PBE+D3 gives a free-standing 2D crystal of TlGa3Ge4Te4 (Cm, monoclinic) (2-layer stack) (remark: doubtful) a valence band maximum below the vacuum level of 4.2 eV.